Computed values

At the r2SCAN on HSE06 geometries level, the (V_{Zn}–Mg_{Zn}) defect complex in O1 Zn1 (charge 0, spin 1, about C1 symmetry, nucleus: Zn with 4 O at 1.93 to 2.01 Å, 2.01 Å from the atom with the most spin) (remark: the isotropic part lacks core polarization) shows a ⁶⁷Zn Fermi contact parameter a of -9.82 MHz and an axial hyperfine parameter b(⁶⁷Zn) (where A∥ = a + 2b) of 1.32 MHz.
According to PBEsol on HSE06 geometries, the (F_{i}–Sn_{Ga}) defect complex in Ga1 In1 O4 Zn1 (space group P2/m) (Ga and Zn ordered in rows, charge +1, spin 1/2, about Cs symmetry, nucleus: Zn with 4 O at 1.96 to 1.99 Å, 3.53 Å from the atom with the most spin, mean of 2 alike) (remark: the isotropic part lacks core polarization) has a ⁶⁷Zn Fermi contact parameter a of -8.98 MHz and an axial hyperfine parameter b(⁶⁷Zn) (where A∥ = a + 2b) of -1.76 MHz.
According to HSE, the (Zn_{Si}–Ge_{Si}) defect complex in Si (charge -1, spin 1/2, about Cs symmetry, nucleus: Zn with 3 Si at 2.35 Å and 1 Ge at 2.55 Å, part of the defect, 2.55 Å from the atom with the most spin) (remark: sensitive to the k-mesh; the isotropic part lacks core polarization) has a ⁶⁷Zn Fermi contact parameter a of -11.0 MHz and an axial hyperfine parameter b(⁶⁷Zn) (where A∥ = a + 2b) of 9.70 MHz.